DFT results

Hf2GeN4 (space group I-42d, No. 122) (uniaxial [001] strain of +2.4%) was studied in DFT (LDA), where its strain energy per atom equals 5.355 meV/atom and its uniaxial stress (tension positive) equals 5.787 GPa.
LuSbI6 (space group C2, No. 5) (+1% (001) biaxial strain) was studied in r2SCAN+D3(BJ), where its strain energy per atom equals 0.833 meV/atom and its half-trace of the in-plane stress tensor (compression negative) equals 0.312 GPa.
Within vdW-DF-C09, HgZn4Te5 (space group R3m) (+3% uniaxial strain along [1-100], other dimensions held) is found to have a strain energy per atom of 6.605 meV/atom and a uniaxial stress (tension positive) of 2.386 GPa.
Within DFT (r2SCAN), alpha-germanium nitride (+2.4% (11-20) biaxial strain) is found to have a strain energy per atom of 15.59 meV/atom and a half-trace of the in-plane stress tensor (compression negative) of 8.259 GPa.